Crystal, Space group, Method, Result
Mg2ZrNi2, I4/mmm, r2SCAN meta-GGA, density 5.06 g/cm³; energy above competing phases 49 meV/atom; cohesive energy 3.91 eV/atom; states at Fermi level 0.53 per eV per atom
cubic KLiSiF6, F-43m, "r2SCAN+U ΔSCF, scaled to measurement", estimated energy of Eu²⁺'s lowest 4f-5d absorption 4.03 eV